First-principles data

compound; symmetry; case; functional; remark; result
FeBiI; Pmn2_1, No. 31; (100) face, 9.3 Å film; PBEsol; -; "mean distance to the nearest neighbour 2.541 Å; distance between the film's outermost nuclei 7.697 Å; shortest distance between two atoms 2.471 Å"
W2MoTe3Se3; -; atomically thin sheet; PBEsol; -; "mean distance to the nearest neighbour 2.582 Å; height between the outermost atoms 3.715 Å; lattice constant a 3.377 Å; lattice constant b 17.52 Å; mean distance from Te to its 3 nearest neighbours 2.697 Å"
Co3Ni2Si10; C2/m, No. 12; (100) face, 11.0 Å film; PBE; -; "mean distance to the nearest neighbour 2.303 Å; distance between the film's outermost nuclei 9.786 Å; shortest distance between two atoms 2.279 Å"
Mg4CdO5; Immm; (010) surface, 8.8 Å film; PBE; -; "mean distance to the nearest neighbour 2.143 Å; distance between the film's outermost nuclei 6.992 Å; shortest distance between two atoms 2.084 Å"
rock-salt ScS; Fm-3m, No. 225; (110) face, 3.6 Å film; r2SCAN; -; "mean distance to the nearest neighbour 2.454 Å; distance between the film's outermost nuclei 2.217 Å; shortest distance between two atoms 2.454 Å"
wurtzite BP; P6_3mc, No. 186; (10-10) face, 11.0 Å film; PBEsol; -; "mean distance to the nearest neighbour 1.913 Å; distance between the film's outermost nuclei 9.199 Å; shortest distance between two atoms 1.826 Å"
Al2PSb; P3m1, No. 156; (11-20) face, 6.1 Å film; PBEsol; -; "mean distance to the nearest neighbour 2.418 Å; distance between the film's outermost nuclei 4.891 Å; shortest distance between two atoms 2.319 Å"
PtBi2; I4/mmm; (100) surface, 6.8 Å film; PBEsol; -; "mean distance to the nearest neighbour 2.775 Å; distance between the film's outermost nuclei 4.681 Å; shortest distance between two atoms 2.727 Å"
InGa2As3; Imm2; (010) surface, 12.2 Å film; LDA; -; "mean distance to the nearest neighbour 2.453 Å; distance between the film's outermost nuclei 10.86 Å; shortest distance between two atoms 2.415 Å"
Ge2N2O; Cmc2_1, No. 36; (010) face, 5.8 Å film; PBEsol; -; "mean distance to the nearest neighbour 1.776 Å; distance between the film's outermost nuclei 4.339 Å; shortest distance between two atoms 1.744 Å"
BaCdPF; P4/nmm, No. 129; (100) face, 6.6 Å film; r2SCAN; -; "mean distance to the nearest neighbour 2.555 Å; distance between the film's outermost nuclei 4.569 Å; shortest distance between two atoms 2.482 Å"
Ta3Ge5Si; C2, No. 5; (001) face, 13.5 Å film; PBE; -; "mean distance to the nearest neighbour 2.594 Å; distance between the film's outermost nuclei 12.14 Å; shortest distance between two atoms 2.534 Å"
Si2CGe; P-4m2, No. 115; (100) face, 15.6 Å film; PBEsol; -; "mean distance to the nearest neighbour 2.063 Å; distance between the film's outermost nuclei 15.59 Å; shortest distance between two atoms 1.832 Å"
MgPb3I8; P2/m; sheet, 1 layer; PBE+D3(BJ); -; "mean distance to the nearest neighbour 3.108 Å; height between the outermost atoms 3.917 Å; lattice constant a 4.408 Å; lattice constant b 15.59 Å"
TiNiS2; Imm2, No. 44; (010) face, 5.6 Å film; PBEsol; -; "mean distance to the nearest neighbour 2.293 Å; distance between the film's outermost nuclei 5.328 Å; shortest distance between two atoms 2.258 Å"
Bi2Te3; R-3m; sheet, 2 layers; PBE+D3(BJ); -; "mean distance to the nearest neighbour 3.096 Å; height between the outermost atoms 17.68 Å; mean spacing of the layers 10.13 Å"
MgCd2Zn3O6; P31m; (10-10) surface, 15.3 Å film; r2SCAN; -; "mean distance to the nearest neighbour 1.973 Å; distance between the film's outermost nuclei 13.47 Å; shortest distance between two atoms 1.865 Å"
SrSi2; P-3m1, No. 164; (11-20) face, 9.9 Å film; PBEsol; -; "mean distance to the nearest neighbour 2.668 Å; distance between the film's outermost nuclei 8.414 Å; shortest distance between two atoms 2.363 Å"
HfO2; Pca2_1, No. 29; (100) face, 7.8 Å film; PBEsol; -; "mean distance to the nearest neighbour 1.994 Å; distance between the film's outermost nuclei 7.293 Å; shortest distance between two atoms 1.964 Å"
HfZrN2; Pmmn; (100) surface, 9.4 Å film; PBEsol; -; "mean distance to the nearest neighbour 2.169 Å; distance between the film's outermost nuclei 7.830 Å; shortest distance between two atoms 2.062 Å"
WMoC; R3m, No. 160; (11-20) face, 4.5 Å film; PBE; -; "mean distance to the nearest neighbour 2.022 Å; distance between the film's outermost nuclei 3.172 Å; shortest distance between two atoms 1.952 Å"
IrCu5Al4; C2/m, No. 12; (010) face, 8.0 Å film; PBEsol; -; "mean distance to the nearest neighbour 2.439 Å; distance between the film's outermost nuclei 6.388 Å; shortest distance between two atoms 2.367 Å"
L10 FeNi; P4/mmm, No. 123; (110) face, 3.5 Å film; PBEsol; -; "mean distance to the nearest neighbour 2.392 Å; distance between the film's outermost nuclei 1.692 Å; shortest distance between two atoms 2.369 Å"
AgAlS2; P3m1, No. 156; (11-20) face, 12.2 Å film; PBEsol; -; "mean distance to the nearest neighbour 2.336 Å; distance between the film's outermost nuclei 11.03 Å; shortest distance between two atoms 2.255 Å"
orthorhombic FeTe2; -; (001) face, 5.8 Å film; PBE; doubtful; "mean distance to the nearest neighbour 2.406 Å; distance between the film's outermost nuclei 3.866 Å; shortest distance between two atoms 2.357 Å"
CaHfO2F2; R3m, No. 160; (11-20) face, 5.6 Å film; PBE; -; "mean distance to the nearest neighbour 2.070 Å; distance between the film's outermost nuclei 7.237 Å; shortest distance between two atoms 1.934 Å"
SiC2; P-3m1; (11-20) surface, 7.3 Å film; PBEsol; -; "mean distance to the nearest neighbour 1.595 Å; distance between the film's outermost nuclei 5.952 Å; shortest distance between two atoms 1.393 Å"
RuPdSi2; P2_1, No. 4; (001) face, 4.7 Å film; PBEsol; -; "mean distance to the nearest neighbour 2.411 Å; distance between the film's outermost nuclei 3.028 Å; shortest distance between two atoms 2.391 Å"
AlN; -; (11-20) face, 4.7 Å film; PBE; -; "mean distance to the nearest neighbour 1.832 Å; distance between the film's outermost nuclei 3.125 Å; shortest distance between two atoms 1.802 Å"
Hf2RuNi; P4/mmm, No. 123; (110) face, 4.5 Å film; PBE; -; "mean distance to the nearest neighbour 2.561 Å; distance between the film's outermost nuclei 2.259 Å; shortest distance between two atoms 2.543 Å"
Pt; -; (001) face, 5.9 Å film; PBEsol; -; "mean distance to the nearest neighbour 2.727 Å; distance between the film's outermost nuclei 3.796 Å; shortest distance between two atoms 2.727 Å"
Ti; -; film with its surfaces parallel to the (10-10) planes, about 10 Å thick, with Nb for the outermost Ti; PBEsol; -; "mean distance to the nearest neighbour 2.727 Å; height between the outermost atoms 7.460 Å; distance from a replaced site to the nearest atom of the rest of the film 2.726 Å"